Calculated properties

formula  space group  system  method  remark  result
Ga2AlN2P  Imm2  -  DFT-PBEsol  -  G_Hill 78.85 GPa; Young's modulus E in the Hill approximation 199.0 GPa; median energy of optical transitions 5.545 eV; Voigt-Reuss-Hill Poisson ratio ν_VRH 0.262; empirically estimated Vickers hardness 11.91 GPa; polycrystalline P-wave velocity 7.319 km/s
SmLa2O4Cl  P4/mmm  -  SevenNet-l3i5 (machine-learned potential)  -  V/N 19.4 Å³/atom
InGa7Se5S3  P3m1  -  GLLB-SC  -  direction-averaged hole mass m_h (harmonic mean) 0.511 m_0
Nb3Pd2  I4/mmm  -  PBEsol+SOC  -  V/N 16.1 Å³/atom
VIr4Pd3  I4/mmm  -  DFT-HSE06  -  V/N 14.0 Å³/atom
AgCu4NiSn2  Pmm2  ε_[010] = -3%, uniaxial  MACE-MPA-0 (machine-learned potential)  -  E_strain 3.526 meV/atom; axial stress under uniaxial loading (tensile positive) -2.705 GPa
ordered Cs0.5K0.5O4Br0.5Cl0.5  R3m  -  DFT-PBEsol  -  median energy of optical transitions 10.58 eV
La3TiO  Pm-3m  -  SevenNet-0 (machine-learned potential)  -  G_Hill 13.48 GPa; Young's modulus E in the Hill approximation 37.19 GPa; C11 67.37 GPa; C12 43.49 GPa; C44 14.62 GPa; highest phonon frequency at q = 0 for the cell used in the calculation 129.8 cm-1
ZrPt5Co2  I4/mmm  alternating spin-up and spin-down (100) planes  HSE12s  -  D(E) averaged from about 0.4 eV below to about 0.4 eV above E_F 0.256 states/eV per atom; maximum local spin moment 2.622 Bohr magnetons
Ti4Ru6Bi2SbAs  Cm  -  B3LYP  -  calculated minimum vertical band gap 1.258 eV
AgInSn  F-43m  -  DFT-PBEsol  -  heat of formation 0.14 eV/atom
C4H5NO3  P212121  pressurized to 3 GPa  rVV10  doubtful  effective mass of electrons 5.28 m_0
FeSbO4  I41md  -  PET-OMat-S (machine-learned potential)  -  V/N 11.5 Å³/atom
Mn2Ag2AsS6  C2/m  C2/m-ordered, unlike-pair fraction 56%  DFT-HSE06  doubtful: it includes the strain energy of another functional's geometry  total energy minus that of the C2/m configuration in which 67% of pairs are unlike -29.43 meV/atom
Ba2BiSbO6  R-3  -  DFT-r2SCAN  -  effective mass of electrons 0.36 m_0
Hf3Ta3GeSi2  P-62m  -  DFT-PBEsol  -  D(E) averaged from about 0.2 eV below to about 0.2 eV above E_F 0.905 states/eV per atom